{"compound": "NbWMoSe6", "space_group": "P3m1", "method": "r²SCAN+rVV10", "bulk elastic modulus [GPa]": 50}
{"compound": "high-temperature CuCN", "system": "on the lattice of AgCN", "method": "HSE06+D3", "remark": "doubtful: it relaxed to a cell whose proportions differ from the given one's by over 8%", "bulk elastic modulus [GPa]": 8}